Formula & Symmetry & Method & Result \\
\hline
Ni2 Pt1 Si1 & No. 140 & r2SCAN & free-carrier plasma energy without interband screening 2.59 eV; minimum unscreened plasma energy over polarizations 2.04 eV; lowest plasmon energy 18.61 eV; negative of the ratio of the real to the imaginary part of the permittivity at 633 nm 0.07; solar absorptance α$_{s}$ (opaque) 40 %; luminous transmittance of a 10 nm thick film 18 % \\
Ca3 Ga1 N1 & No. 221 & r2SCAN & free-carrier plasma energy without interband screening 3.65 eV; lowest plasmon energy 7.02 eV; solar absorptance α$_{s}$ (opaque) 61 %; luminous transmittance of a 10 nm thick film 64 %; mean interband ε″ (800–2500 nm) 8.7 \\
Hf2 In3 Zr1 & No. 65 & r2SCAN & free-carrier plasma energy without interband screening 5.01 eV; minimum unscreened plasma energy over polarizations 4.19 eV; lowest plasmon energy 14.16 eV; solar absorptance α$_{s}$ (opaque) 47 %; luminous transmittance of a 10 nm thick film 27 %; spectral width of the hyperbolic regime 0.00 eV \\
CsCl-type YMg & - & r2SCAN & free-carrier plasma energy without interband screening 4.11 eV; lowest plasmon energy 4.44 eV; above-plasmon transparency window width 0.00 eV; negative of the ratio of the real to the imaginary part of the permittivity at 633 nm 0.12; solar absorptance α$_{s}$ (opaque) 45 %; luminous transmittance of a 10 nm thick film 29 % \\
Al1 Ba1 Ca1 Pt1 & No. 160 & r²SCAN+rVV10 & free-carrier plasma energy without interband screening 3.20 eV; minimum unscreened plasma energy over polarizations 1.87 eV; lowest plasmon energy 6.76 eV; negative of the ratio of the real to the imaginary part of the permittivity at 633 nm 0.95; solar absorptance α$_{s}$ (opaque) 39 %; luminous transmittance of a 10 nm thick film 46 % \\
Au4 Cu2 La1 & No. 139 & r2SCAN & free-carrier plasma energy without interband screening 4.51 eV; minimum unscreened plasma energy over polarizations 4.39 eV; lowest plasmon energy 10.68 eV; negative of the ratio of the real to the imaginary part of the permittivity at 633 nm 0.60; solar absorptance α$_{s}$ (opaque) 36 %; luminous transmittance of a 10 nm thick film 32 % \\
Al15 Au3 Cu2 La5 & No. 107 & r2SCAN & free-carrier plasma energy without interband screening 3.99 eV; minimum unscreened plasma energy over polarizations 3.42 eV; lowest plasmon energy 13.43 eV; negative of the ratio of the real to the imaginary part of the permittivity at 633 nm 0.14; solar absorptance α$_{s}$ (opaque) 40 %; luminous transmittance of a 10 nm thick film 20 % \\
Mg1 Ru4 Zr5 & No. 123 & r2SCAN & free-carrier plasma energy without interband screening 2.83 eV; minimum unscreened plasma energy over polarizations 1.77 eV; lowest plasmon energy 12.49 eV; solar absorptance α$_{s}$ (opaque) 43 %; luminous transmittance of a 10 nm thick film 21 %; spectral width of the hyperbolic regime 0.00 eV \\
Cu1 Ni2 Pt2 & No. 71 & r2SCAN & free-carrier plasma energy without interband screening 5.18 eV; minimum unscreened plasma energy over polarizations 4.59 eV; negative of the ratio of the real to the imaginary part of the permittivity at 633 nm 0.74; solar absorptance α$_{s}$ (opaque) 28 %; luminous transmittance of a 10 nm thick film 22 %; spectral width of the hyperbolic regime 0.00 eV \\
Cu1 Mg2 Si2 & No. 12 & r2SCAN & free-carrier plasma energy without interband screening 4.61 eV; minimum unscreened plasma energy over polarizations 3.53 eV; lowest plasmon energy 15.73 eV; solar absorptance α$_{s}$ (opaque) 46 %; luminous transmittance of a 10 nm thick film 21 %; spectral width of the hyperbolic regime 0.16 eV \\
Ga3 Pd1 Ru2 & No. 123 & r2SCAN & free-carrier plasma energy without interband screening 5.29 eV; minimum unscreened plasma energy over polarizations 3.76 eV; lowest plasmon energy 19.48 eV; solar absorptance α$_{s}$ (opaque) 45 %; luminous transmittance of a 10 nm thick film 32 %; spectral width of the hyperbolic regime 0.00 eV \\
Au1 Mg8 Pd2 & No. 12 & r2SCAN & free-carrier plasma energy without interband screening 6.26 eV; minimum unscreened plasma energy over polarizations 5.52 eV; lowest plasmon energy 10.65 eV; negative of the ratio of the real to the imaginary part of the permittivity at 633 nm 1.3; solar absorptance α$_{s}$ (opaque) 20 %; luminous transmittance of a 10 nm thick film 29 % \\
Au3 Ca4 In1 & No. 25 & r2SCAN & free-carrier plasma energy without interband screening 3.80 eV; minimum unscreened plasma energy over polarizations 2.80 eV; lowest plasmon energy 8.34 eV; negative of the ratio of the real to the imaginary part of the permittivity at 633 nm 1.1; solar absorptance α$_{s}$ (opaque) 35 %; luminous transmittance of a 10 nm thick film 50 % \\
B1 Ga1 Ru2 & No. 63 & r2SCAN & free-carrier plasma energy without interband screening 4.59 eV; minimum unscreened plasma energy over polarizations 3.18 eV; lowest plasmon energy 22.54 eV; solar absorptance α$_{s}$ (opaque) 48 %; luminous transmittance of a 10 nm thick film 22 %; spectral width of the hyperbolic regime 0.06 eV \\
As1 Mg2 Rh5 Si2 & No. 127 & r2SCAN & free-carrier plasma energy without interband screening 3.32 eV; minimum unscreened plasma energy over polarizations 2.17 eV; lowest plasmon energy 19.50 eV; solar absorptance α$_{s}$ (opaque) 43 %; luminous transmittance of a 10 nm thick film 23 %; spectral width of the hyperbolic regime 0.00 eV \\
Sc2Cu5Al5 & Pmmm & r2SCAN & free-carrier plasma energy without interband screening 4.69 eV; minimum unscreened plasma energy over polarizations 4.45 eV; lowest plasmon energy 15.43 eV; solar absorptance α$_{s}$ (opaque) 43 %; luminous transmittance of a 10 nm thick film 23 %; spectral width of the hyperbolic regime 0.00 eV \\
Ru5Rh & Cm & r2SCAN & free-carrier plasma energy without interband screening 7.41 eV; minimum unscreened plasma energy over polarizations 6.66 eV; lowest plasmon energy 10.55 eV; negative of the ratio of the real to the imaginary part of the permittivity at 633 nm 0.02; solar absorptance α$_{s}$ (opaque) 26 %; luminous transmittance of a 10 nm thick film 6 % \\
Ga5 Ni2 Zr4 & No. 10 & r2SCAN & free-carrier plasma energy without interband screening 3.44 eV; minimum unscreened plasma energy over polarizations 2.65 eV; lowest plasmon energy 15.80 eV; solar absorptance α$_{s}$ (opaque) 44 %; luminous transmittance of a 10 nm thick film 20 %; spectral width of the hyperbolic regime 0.00 eV \\
Ca1 Ga1 Pd1 Zn2 & No. 44 & r2SCAN & free-carrier plasma energy without interband screening 6.09 eV; minimum unscreened plasma energy over polarizations 5.62 eV; lowest plasmon energy 12.59 eV; negative of the ratio of the real to the imaginary part of the permittivity at 633 nm 1.1; solar absorptance α$_{s}$ (opaque) 26 %; luminous transmittance of a 10 nm thick film 35 % \\
Pt3 Sc1 Si4 Y2 & No. 115 & r2SCAN & free-carrier plasma energy without interband screening 3.78 eV; minimum unscreened plasma energy over polarizations 1.99 eV; lowest plasmon energy 17.40 eV; solar absorptance α$_{s}$ (opaque) 47 %; luminous transmittance of a 10 nm thick film 31 %; spectral width of the hyperbolic regime 0.00 eV \\
Ac2 Ba1 Tl3 & No. 123 & r2SCAN & free-carrier plasma energy without interband screening 4.10 eV; minimum unscreened plasma energy over polarizations 3.31 eV; lowest plasmon energy 9.58 eV; negative of the ratio of the real to the imaginary part of the permittivity at 633 nm 0.64; solar absorptance α$_{s}$ (opaque) 36 %; luminous transmittance of a 10 nm thick film 28 % \\
Al1 Ge3 Hf2 & No. 38 & r2SCAN & free-carrier plasma energy without interband screening 3.83 eV; minimum unscreened plasma energy over polarizations 2.94 eV; lowest plasmon energy 18.22 eV; solar absorptance α$_{s}$ (opaque) 45 %; luminous transmittance of a 10 nm thick film 18 %; spectral width of the hyperbolic regime 0.00 eV \\
Al3 Hf1 Pd1 Rh2 Zr2 & No. 38 & r2SCAN & free-carrier plasma energy without interband screening 3.50 eV; minimum unscreened plasma energy over polarizations 2.04 eV; lowest plasmon energy 16.88 eV; solar absorptance α$_{s}$ (opaque) 43 %; luminous transmittance of a 10 nm thick film 16 %; spectral width of the hyperbolic regime 0.10 eV \\
Cu1 Pd6 Sc1 & No. 225 & r2SCAN & free-carrier plasma energy without interband screening 5.12 eV; lowest plasmon energy 8.69 eV; negative of the ratio of the real to the imaginary part of the permittivity at 633 nm 0.01; solar absorptance α$_{s}$ (opaque) 36 %; luminous transmittance of a 10 nm thick film 20 %; mean interband ε″ (800–2500 nm) 32 \\
Ag2 Au4 Sr1 & No. 139 & r2SCAN & free-carrier plasma energy without interband screening 5.44 eV; minimum unscreened plasma energy over polarizations 4.99 eV; negative of the ratio of the real to the imaginary part of the permittivity at 633 nm 0.85; solar absorptance α$_{s}$ (opaque) 34 %; luminous transmittance of a 10 nm thick film 34 %; spectral width of the hyperbolic regime 0.00 eV \\
Ru1 V8 & No. 139 & r2SCAN & free-carrier plasma energy without interband screening 5.83 eV; minimum unscreened plasma energy over polarizations 5.15 eV; lowest plasmon energy 10.67 eV; solar absorptance α$_{s}$ (opaque) 36 %; luminous transmittance of a 10 nm thick film 15 %; spectral width of the hyperbolic regime 0.00 eV \\
Sc2Hf2N3 & C2/m & r2SCAN & free-carrier plasma energy without interband screening 3.33 eV; minimum unscreened plasma energy over polarizations 2.63 eV; solar absorptance α$_{s}$ (opaque) 45 %; luminous transmittance of a 10 nm thick film 28 %; mean interband ε″ (800–2500 nm) 28 \\
Ca2 Cu9 La1 & No. 166 & r2SCAN & free-carrier plasma energy without interband screening 3.75 eV; minimum unscreened plasma energy over polarizations 3.60 eV; lowest plasmon energy 9.36 eV; negative of the ratio of the real to the imaginary part of the permittivity at 633 nm 0.79; solar absorptance α$_{s}$ (opaque) 31 %; luminous transmittance of a 10 nm thick film 37 % \\
Au1 Y3 Zn8 & No. 160 & r2SCAN & free-carrier plasma energy without interband screening 3.21 eV; minimum unscreened plasma energy over polarizations 2.90 eV; lowest plasmon energy 13.21 eV; negative of the ratio of the real to the imaginary part of the permittivity at 633 nm 0.39; solar absorptance α$_{s}$ (opaque) 34 %; luminous transmittance of a 10 nm thick film 23 % \\
Ni2 P2 Sr1 Y1 & No. 164 & r2SCAN & free-carrier plasma energy without interband screening 3.73 eV; minimum unscreened plasma energy over polarizations 0.78 eV; solar absorptance α$_{s}$ (opaque) 50 %; luminous transmittance of a 10 nm thick film 43 %; mean interband ε″ (800–2500 nm) 21 \\
Mg1 O6 Ra2 Ru1 & No. 225 & r2SCAN & free-carrier plasma energy without interband screening 0.91 eV; lowest plasmon energy 0.69 eV; above-plasmon transparency window width 0.22 eV; solar absorptance α$_{s}$ (opaque) 74 %; luminous transmittance of a 10 nm thick film 54 %; mean interband ε″ (800–2500 nm) 3.1 \\
NbRhIrZn & F-43m & r2SCAN & free-carrier plasma energy without interband screening 3.42 eV; lowest plasmon energy 15.65 eV; solar absorptance α$_{s}$ (opaque) 47 %; luminous transmittance of a 10 nm thick film 21 %; mean interband ε″ (800–2500 nm) 29 \\